Calculated properties

1. low-density a-InGaZnO₄ model with ρ = 5.53 g·cm⁻³, Ga atom (bonded to 4 O; 3.80 Å from the defect) at an O vacancy holding two H (charge +2; as one H on metal and a hydroxyl; the missing O was bonded to 2 In and 2 Zn; nearest metals In at 1.9 Å, In at 2.1 Å, Zn at 2.4 Å, Zn at 3.1 Å and Ga at 3.6 Å): r²SCAN (remark: such values missed their lab check; a learned potential made the glass) ⁷¹Ga quadrupole coupling constant (C_Q) 17.7 MHz, ηQ 0.46